DFT results

1. Si-site Sb at the (011) twin boundary in the C54 phase of TiSi₂, area per solute 1.13 nm², axis convention a < b < c: r2SCAN meta-GGA (remark: not checked against measurements) segregation energy at the most stable site, relative to a substitutional site in bulk TiSi₂ (negative = favorable segregation) -0.13 eV